Calculated properties

monoclinic Sn$_{5}$SSe$_{4}$ (110) surface (C2/m, monoclinic), slab thickness = 7.9 Å by GGA-PBEsol -> electron affinity 4.02 eV
monoclinic AlB$_{3}$N$_{2}$P$_{2}$ (Cm, monoclinic), two-dimensional structure, number of layers: 1 by rev-vdW-DF2 (remark: doubtful) -> electron affinity 3.79 eV